With rev-vdW-DF2, we obtain for CuI adsorbate on Al/Cu-terminated θ-phase CuAl<sub>2</sub>(101) a shortest Cu–Al bond length between adsorbate and surface of 2.42 Å, a shortest bond from adsorbate Cu to surface Cu of 2.53 Å, a shortest I–Al bond length between adsorbate and surface of 2.70 Å and a copper–iodine bond length in the adsorbate of 2.72 Å.